First-principles data

MN15-L predicts that CuAlPt₂W₂ (space group P2₁/m, No. 11) (m/n superlattice, m = 2, n = 2) has a density of states within about 0.4 eV of the Fermi level of 0.505 states/eV per atom.
GGA-PBEsol predicts that cubic Laves phase lanthanum dialuminide (space group Fd3̄m, No. 227) has a density of states within about 0.4 eV of the Fermi level of 0.595 states/eV per atom, a shear modulus (Hill average) of 48.64 GPa, a Young's modulus (Hill average) of 119.0 GPa, an elastic constant C11 of 146.6 GPa, an elastic constant C12 of 34.38 GPa and an elastic constant C44 of 44.22 GPa. In the lab, LaAl2 (Fd-3m) shows a C11 of 144 GPa.
BLYP gives Ni₃Ir₃Zr₂ (space group Pmmm, No. 47) a density of states within about 0.4 eV of the Fermi level of 0.822 states/eV per atom.
LDA predicts that NiPt₂Hf₃ (space group P2₁/m, No. 11) has a density of states within about 0.4 eV of the Fermi level of 0.706 states/eV per atom.
GGA-PBEsol gives Fe3Ir (space group P63/mmc) a density of states within about 0.4 eV of the Fermi level of 1.285 states/eV per atom.
MS2 gives PdPbSe (space group Pca21) a density of states within about 0.4 eV of the Fermi level of 0.308 states/eV per atom.
r²SCAN gives ZnRuY₂B (space group P4/mmm, No. 123) a density of states within about 0.4 eV of the Fermi level of 0.519 states/eV per atom.
BEEF-vdW predicts that Y6HfTiO2 (space group Pmma) (2 + 2 superlattice) has a density of states within about 0.4 eV of the Fermi level of 1.170 states/eV per atom.